| Crystal | System | Functional | Remark | Estimated outward kinetic energy of the ejected Al atom after a recoil of 24.94 eV [eV] |
|---|---|---|---|---|
| fluorinated (0001) surface of α-Al$_2$O$_3$, with 5.1 terminal and 5.1 bridging F per nm² | recoil ejection of Al from the surface, 0 K, 1.37 nm² cell, Al kicked outward along the normal, 5 Al-O and 1 Al-F bonds to the surface, 3.24 Å below the topmost atom | r²SCAN molecular dynamics | not checked against measurements; it probably comes clear as an ion, and the cost of making it neutral is counted | 0.75 |